Compound  Symmetry  System  Method  Result
Pd₄Ag intermetallic  Immm  (110) facet, d_slab = 9.0 Å  rev-vdW-DF2  work function 5.43 eV
Ga₅AlAsSb₅  P3m1  cadmium atom occupying a gallium lattice site (site 2 of 5), 1/15 substitution  GAM  substitution energy 0.84 eV